* non-crystalline In-Ga oxide of metal composition In:Ga = 1:2, O atom (bonded to 1 In and 2 Ga; 3.64 Å from the defect) at interstitial H (charge +1; as a hydroxyl; nearest metals Ga at 2.4 Å, In at 2.6 Å, Ga at 3.1 Å, Ga at 3.2 Å and In at 3.2 Å): LAK on r2SCAN geometries (remark: such values missed their lab check; a learned potential made the glass; includes a lasting rearrangement of the glass) NQCC C_Q for ¹⁷O 4.61 MHz
* amorphous In-Ga oxide (In:Ga = 1:5), O atom (bonded to 1 In and 3 Ga; to 1 In and 2 Ga without the defect; 3.21 Å from the defect) at an O vacancy (charge +2; the missing O was bonded to 3 Ga; nearest metals Ga at 1.6 Å, Ga at 2.4 Å, Ga at 3.1 Å, In at 3.3 Å and Ga at 3.6 Å): r2SCAN (remark: such values missed their lab check; a learned potential made the glass; includes a lasting rearrangement of the glass) NQCC C_Q for ¹⁷O 2.61 MHz, quadrupolar asymmetry 0.68
* amorphous 2:1:2 indium-gallium-zinc oxide, O atom (bonded to 3 In and 1 Zn; 3.60 Å from the defect) at interstitial H (charge -1; as H on metal; nearest metals Zn at 1.7 Å, Zn at 1.7 Å, In at 3.2 Å, In at 3.2 Å and Zn at 3.5 Å): r2SCAN (remark: such values missed their lab check; a learned potential made the glass; usually not the lowest form at this charge) NQCC C_Q for ¹⁷O -2.60 MHz, quadrupolar asymmetry 0.23
* amorphous 10:1:1 indium-gallium-zinc oxide, O atom (bonded to 3 In and 1 Ga at 1.87 to 2.56 Å), pristine structure from quench run 6: HSE06 on r2SCAN geometries (remark: such values missed their lab check; a learned potential made the glass) NQCC C_Q for ¹⁷O 3.57 MHz
* amorphous In-Ga oxide (In:Ga = 2:1), O atom (bonded to 2 In and 2 Ga; 3.63 Å from the defect) at an O vacancy holding one H (charge -1; as H on metal; the missing O was bonded to 2 In and 1 Ga; nearest metals Ga at 1.5 Å, In at 2.0 Å, In at 2.6 Å, In at 3.2 Å and Ga at 3.2 Å): LAK on r2SCAN geometries (remark: such values missed their lab check; a learned potential made the glass; it may ionize in a larger cell; metals trap two of the electrons, and in HSE06 such forms are almost never as stable as charge +1; the sign means little, as η is near 1) NQCC C_Q for ¹⁷O -1.98 MHz
* non-crystalline In-Zn oxide of metal composition In:Zn = 1:2, O atom (bonded to 2 In and 2 Zn; 2.93 Å from the defect) at an O vacancy (charge +2; the missing O was bonded to 1 In and 3 Zn; nearest metals Zn at 2.1 Å, Zn at 2.3 Å, In at 2.6 Å, Zn at 2.9 Å and Zn at 2.9 Å): HSE06 on r2SCAN geometries (remark: such values missed their lab check; a learned potential made the glass) NQCC C_Q for ¹⁷O -3.30 MHz
* non-crystalline In-Zn oxide of metal composition In:Zn = 2:1, O atom (bonded to 1 In and 3 Zn; 2.64 Å from the defect) at two interstitial H from a split H2 (charge 0; as one H on metal and a hydroxyl; the metals nearest to either H are Zn at 1.7 Å, In at 2.1 Å, In at 2.6 Å, In at 2.8 Å and In at 2.9 Å): LAK on r2SCAN geometries (remark: such values missed their lab check; a learned potential made the glass) NQCC C_Q for ¹⁷O -1.35 MHz
* amorphous 2:1:3 indium-gallium-zinc oxide, O atom (bonded to 1 In, 2 Ga and 1 Zn; to 1 In and 2 Ga without the defect; 3.61 Å from the defect) at interstitial H (charge +1; as a hydroxyl; nearest metals Zn at 2.4 Å, Ga at 2.4 Å, In at 2.4 Å, Zn at 2.6 Å and In at 2.7 Å): HSE06 on r2SCAN geometries (remark: such values missed their lab check; a learned potential made the glass; includes a lasting rearrangement of the glass; the sign means little, as η is near 1) NQCC C_Q for ¹⁷O -2.44 MHz
* non-crystalline Ga-Zn oxide of metal composition Ga:Zn = 1:1, O atom (bonded to 2 Ga and 1 Zn at 1.81 to 2.09 Å), pristine structure from quench run 4: r2SCAN (remark: such values missed their lab check; a learned potential made the glass; the sign means little, as η is near 1) NQCC C_Q for ¹⁷O -4.41 MHz, quadrupolar asymmetry 0.94
* amorphous In-Zn oxide (In:Zn = 1:5), O atom (bonded to 4 Zn; 3.53 Å from the defect) at interstitial H (charge +1; as a hydroxyl; nearest metals In at 2.5 Å, Zn at 2.5 Å, Zn at 2.6 Å, Zn at 2.8 Å and Zn at 2.8 Å): HSE06 on r2SCAN geometries (remark: such values missed their lab check; a learned potential made the glass; includes a lasting rearrangement of the glass; the sign means little, as η is near 1) NQCC C_Q for ¹⁷O 2.02 MHz
* amorphous 3:1:2 indium-gallium-zinc oxide, O atom (bonded to 1 In, 1 Ga and 2 Zn; 3.62 Å from the defect) at an O vacancy (charge +2; the missing O was bonded to 2 In and 1 Zn; nearest metals Zn at 2.2 Å, In at 2.6 Å, In at 2.6 Å, Zn at 2.9 Å and In at 3.1 Å): HSE06 on r2SCAN geometries (remark: such values missed their lab check; a learned potential made the glass) NQCC C_Q for ¹⁷O 3.48 MHz
* amorphous 1:4:1 indium-gallium-zinc oxide, O atom (bonded to 1 Ga and 2 Zn; 2.63 Å from the defect) at an O vacancy with one H 2.0 Å away (charge -1; as H on metal; the missing O was bonded to 1 In and 2 Ga; the metals nearest to the vacant site are Ga at 1.5 Å, In at 1.6 Å, Ga at 2.3 Å, Ga at 3.3 Å and Zn at 3.6 Å): HSE06 on r2SCAN geometries (remark: such values missed their lab check; a learned potential made the glass; metals trap two of the electrons, and in HSE06 such forms are almost never as stable as charge +1) NQCC C_Q for ¹⁷O 6.01 MHz
* amorphous In-Ga-Zn oxide (In:Ga:Zn = 3:2:1), O atom (bonded to 2 In and 1 Ga; 3.19 Å from the defect) at an O vacancy (charge +2; the missing O was bonded to 1 Ga and 3 Zn; nearest metals Zn at 2.4 Å, Zn at 2.5 Å, Zn at 2.6 Å, Ga at 2.7 Å and In at 3.1 Å): HSE06 on r2SCAN geometries (remark: such values missed their lab check; a learned potential made the glass) NQCC C_Q for ¹⁷O 5.46 MHz
* amorphous-phase Ga2O3, O atom (bonded to 3 Ga at 1.80 to 1.99 Å), pristine structure from quench run 7: r2SCAN (remark: such values missed their lab check; a learned potential made the glass) NQCC C_Q for ¹⁷O 3.86 MHz, quadrupolar asymmetry 0.65
* non-crystalline Ga-Zn oxide of metal composition Ga:Zn = 2:1, O atom (bonded to 2 Ga and 1 Zn; 2.92 Å from the defect) at interstitial H (charge -1; as H on metal; nearest metals Ga at 1.6 Å, Zn at 1.9 Å, Ga at 3.0 Å, Ga at 3.3 Å and Ga at 3.6 Å): r2SCAN (remark: such values missed their lab check; a learned potential made the glass; usually not the lowest form at this charge; includes a lasting rearrangement of the glass) NQCC C_Q for ¹⁷O 5.35 MHz, quadrupolar asymmetry 0.58
* amorphous 1:2:1 indium-gallium-zinc oxide, O atom (bonded to 1 In, 2 Ga and 1 Zn; 2.98 Å from the defect) at interstitial H (charge -1; as H on metal; nearest metals Ga at 1.5 Å, Ga at 2.6 Å, Ga at 2.8 Å, Ga at 3.4 Å and Zn at 3.4 Å): LAK on r2SCAN geometries (remark: such values missed their lab check; a learned potential made the glass; usually not the lowest form at this charge; includes a lasting rearrangement of the glass; the sign means little, as η is near 1) NQCC C_Q for ¹⁷O 2.34 MHz
* amorphous 1:3:6 indium-gallium-zinc oxide, O atom (bonded to 2 Ga and 1 Zn; 2.77 Å from the defect) at an O vacancy holding one H (charge -1; as H on metal; the missing O was bonded to 4 Zn; nearest metals Zn at 1.6 Å, Zn at 1.8 Å, Zn at 1.8 Å, Zn at 2.3 Å and Zn at 3.1 Å): HSE06 on r2SCAN geometries (remark: such values missed their lab check; a learned potential made the glass; metals trap two of the electrons, and in HSE06 such forms are almost never as stable as charge +1) NQCC C_Q for ¹⁷O 5.72 MHz
* amorphous InGaZnO4, O atom (bonded to 3 Ga; 3.34 Å from the defect) at interstitial H (charge -1; as a hydroxyl; nearest metals Ga at 2.6 Å, Ga at 2.7 Å, In at 2.9 Å, Ga at 3.0 Å and Ga at 3.4 Å): LAK on r2SCAN geometries (remark: such values missed their lab check; a learned potential made the glass; metals trap two of the electrons, and in HSE06 such forms are almost never as stable as charge +1; includes a lasting rearrangement of the glass) NQCC C_Q for ¹⁷O 5.04 MHz
* non-crystalline In-Ga oxide of metal composition In:Ga = 1:1, O atom (bonded to 1 In and 2 Ga; 3.13 Å from the defect) at an O vacancy (charge 0; the missing O was bonded to 1 In and 2 Ga; nearest metals In at 1.5 Å, Ga at 1.8 Å, Ga at 2.5 Å, Ga at 3.0 Å and Ga at 3.6 Å): HSE06 on r2SCAN geometries (remark: such values missed their lab check; a learned potential made the glass) NQCC C_Q for ¹⁷O 4.64 MHz
* non-crystalline Ga-Zn oxide of metal composition Ga:Zn = 1:2, O atom (bonded to 2 Ga and 1 Zn; 3.13 Å from the defect) at interstitial H (charge -1; as H on metal; nearest metals Zn at 1.6 Å, Zn at 2.0 Å, Zn at 2.7 Å, Zn at 2.9 Å and Zn at 3.0 Å): HSE06 on r2SCAN geometries (remark: such values missed their lab check; a learned potential made the glass; usually not the lowest form at this charge; includes a lasting rearrangement of the glass) NQCC C_Q for ¹⁷O 5.33 MHz
* amorphous Ga-Zn oxide (Ga:Zn = 5:1), O atom (bonded to 2 Ga and 1 Zn; 2.97 Å from the defect) at interstitial H (charge -1; as a hydroxyl; nearest metals Ga at 2.4 Å, Ga at 2.5 Å, Ga at 2.6 Å, Ga at 2.6 Å and Ga at 2.9 Å): HSE06 on r2SCAN geometries (remark: such values missed their lab check; a learned potential made the glass; metals trap two of the electrons; includes a lasting rearrangement of the glass) NQCC C_Q for ¹⁷O 5.73 MHz
* amorphous 2:3:1 indium-gallium-zinc oxide, O atom (neighbours Ga at 1.86 Å (which has 4 O), Zn at 2.15 Å (5 O), In at 2.19 Å (5 O), In at 2.23 Å (6 O); 3.33 Å from the defect) at an O vacancy (charge 0; the missing O was bonded to 2 In and 2 Ga; nearest metals Ga at 1.7 Å, In at 1.9 Å, Ga at 2.6 Å, In at 2.7 Å and Ga at 3.6 Å): HSE06 on r2SCAN geometries (remark: such values missed their lab check; a learned potential made the glass) NQCC C_Q for ¹⁷O -2.94 MHz, quadrupolar asymmetry 0.38
* amorphous-phase In2O3, O atom (bonded to 4 In; 3.16 Å from the defect) at an O vacancy holding one H (charge +1; as H on metal; the missing O was bonded to 4 In; nearest metals In at 1.9 Å, In at 2.2 Å, In at 2.2 Å, In at 2.7 Å and In at 3.4 Å): LAK on r2SCAN geometries (remark: such values missed their lab check; a learned potential made the glass) NQCC C_Q for ¹⁷O 2.36 MHz
* amorphous 3:1:1 indium-gallium-zinc oxide, O atom (bonded to 3 In and 1 Zn at 2.09 to 2.30 Å), pristine structure from quench run 7: r2SCAN (remark: such values missed their lab check; a learned potential made the glass) NQCC C_Q for ¹⁷O -2.35 MHz, quadrupolar asymmetry 0.33
* amorphous 1:1:2 indium-gallium-zinc oxide, O atom (bonded to 1 In, 1 Ga and 1 Zn; 2.68 Å from the defect) at interstitial H (charge -1; as a hydroxyl; nearest metals Zn at 2.4 Å, Zn at 2.5 Å, Zn at 2.6 Å, Zn at 2.7 Å and In at 2.8 Å): HSE06 on r2SCAN geometries (remark: such values missed their lab check; a learned potential made the glass; it may ionize in a larger cell; metals trap two of the electrons, and in HSE06 such forms are almost never as stable as charge +1) NQCC C_Q for ¹⁷O -5.58 MHz
* amorphous In-Zn oxide (In:Zn = 1:3), O atom (bonded to 4 Zn; 3.52 Å from the defect) at interstitial H (charge -1; as a hydroxyl; nearest metals Zn at 2.3 Å, Zn at 2.4 Å, Zn at 2.5 Å, Zn at 2.5 Å and Zn at 2.5 Å): HSE06 on r2SCAN geometries (remark: such values missed their lab check; a learned potential made the glass; it may ionize in a larger cell; metals trap two of the electrons, and in HSE06 such forms are almost never as stable as charge +1) NQCC C_Q for ¹⁷O 1.68 MHz
* amorphous In-Ga-Zn oxide (In:Ga:Zn = 1:3:2), O atom (bonded to 3 In and 1 Zn at 1.98 to 2.21 Å), defect-free, quenched sample 6: HSE06 on r2SCAN geometries (remark: such values missed their lab check; a learned potential made the glass; the sign means little, as η is near 1) NQCC C_Q for ¹⁷O -2.31 MHz
* non-crystalline In-Zn oxide of metal composition In:Zn = 5:1, O atom (bonded to 4 In; 2.22 Å from the defect) at interstitial H (charge -1; as H on metal; nearest metals In at 1.8 Å, In at 1.9 Å, In at 2.1 Å, Zn at 3.1 Å and In at 3.4 Å): r2SCAN (remark: such values missed their lab check; a learned potential made the glass; the structure isn't a minimum in HSE06; usually not the lowest form at this charge) NQCC C_Q for ¹⁷O -2.39 MHz, quadrupolar asymmetry 0.26
* amorphous In-Zn oxide (In:Zn = 1:1), O atom (bonded to 4 In; 2.46 Å from the defect) at an O vacancy with one H 3.4 Å away (charge -1; as H on metal; the missing O was bonded to 3 In and 1 Zn; the metals nearest to the vacant site are Zn at 1.6 Å, In at 1.9 Å, In at 1.9 Å, In at 2.8 Å and In at 3.4 Å): r2SCAN (remark: such values missed their lab check; a learned potential made the glass; it may ionize in a larger cell; metals trap two of the electrons, and in HSE06 such forms are almost never as stable as charge +1) NQCC C_Q for ¹⁷O 2.42 MHz, quadrupolar asymmetry 0.53
* amorphous 5:1:3 indium-gallium-zinc oxide, O atom (neighbours Ga at 1.85 Å (which has 4 O), Zn at 2.04 Å (4 O), In at 2.11 Å (5 O), Zn at 2.26 Å (4 O); 3.52 Å from the defect) at an O vacancy (charge +2; the missing O was bonded to 1 In, 1 Ga and 1 Zn; nearest metals Ga at 1.8 Å, Zn at 2.1 Å, In at 2.4 Å, Zn at 3.3 Å and In at 3.4 Å): HSE06 on r2SCAN geometries (remark: such values missed their lab check; a learned potential made the glass) NQCC C_Q for ¹⁷O -2.88 MHz, quadrupolar asymmetry 0.80
* amorphous Ga-Zn oxide (Ga:Zn = 1:5), O atom (bonded to 1 Ga and 3 Zn; 2.94 Å from the defect) at interstitial H (charge -1; as a hydroxyl; nearest metals Zn at 2.5 Å, Zn at 2.6 Å, Zn at 2.7 Å, Zn at 2.8 Å and Zn at 2.9 Å): HSE06 on r2SCAN geometries (remark: such values missed their lab check; a learned potential made the glass; metals trap two of the electrons, and in HSE06 such forms are almost never as stable as charge +1; includes a lasting rearrangement of the glass) NQCC C_Q for ¹⁷O -3.25 MHz